Computed values

Within r²SCAN, intermetallic BaIrPd2Ga4 (R-3m) is found to have a mean Bader basin volume V_Bader of Ba of 29.1 Å3, a mean Bader basin volume V_Bader of Ir of 19.1 Å3, a mean Bader basin volume V_Bader of Pd of 20.7 Å3 and a mean Bader basin volume V_Bader of Ga of 16.4 Å3.
Ba2Zn2B6O13 (P-1) was studied in r2SCAN shifted to the HSE06 gap, where its threshold energy for direct absorption of 1 per micrometer equals 6.43 eV, its calculated E_onset − E_g equals 0.45 eV, its threshold energy for direct absorption of 10 per micrometer equals 7.57 eV, its α_dir(589 nm) equals 0.00 per μm and its photovoltaic efficiency limit of a 0.5 μm film from direct optical transitions equals 0.0 %.
Within r²SCAN, intermetallic Sm4Co3Ga16 (P4/mmm) is found to have a samarium 5d occupation number per atom of 2.5, a centroid of the occupied Sm 5d PDOS (E_F = 0) of -2.83 eV, a cobalt 3d occupation number per atom of 8.0, a centroid of the occupied Co 3d PDOS (E_F = 0) of -1.65 eV, a gallium 4s occupation number per atom of 1.1 and a centroid of the occupied Ga 4s PDOS (E_F = 0) of -6.42 eV.
C10H15As5Cu2FeI2 (P-1) was studied in r2SCAN+rVV10, where its conduction-band effective mass equals 9.50 m_e.
Within r2SCAN+rVV10, Ba3Sr2CaTe6 (barium strontium calcium telluride) (C2/m) is found to have a magnitude of C_Q(Ca) of 0.268 MHz and a max. NQR freq. (Ca) of 0.057 MHz.
Within HSE06, Cs3BAs2 (C2/c) is found to have a calculated E_g of 2.3 eV. As measured, Cs3BAs2 (monoclinic) has a band gap of 1.8 eV (single crystal).
RbBaAlF6 (rubidium barium aluminum fluoride) (P-31c) was studied in r2SCAN shifted to the HSE06 gap, where its n_o(589 nm) equals 1.46 and its n (E ∥ c, λ = 589 nm) equals 1.45.
CsScP2Se3S4 (C2) was studied in r2SCAN+rVV10 shifted to the HSE06 gap, where its long-wavelength limit of the optical refractive index n_∞ equals 2.29, its ε_inf equals 5.25, its index of refraction at 589 nm equals 2.44, its long-wavelength birefringence equals 0.155, its Δn at 589 nm equals 0.234 and its threshold energy for direct absorption of 1 per micrometer equals 2.79 eV.